Calculations on TaRe (space group Cmmm) (+1% uniaxial strain along [010]) with DFT (PBEsol) (remark: without LO-TO splitting) yield a highest-frequency Γ mode without LO–TO splitting of 207 cm-1.
With r2SCAN+D3(BJ), we obtain for In2 Se1 Te1 (space group R3m) a theoretical E$_{gap}$ of 0.6 eV.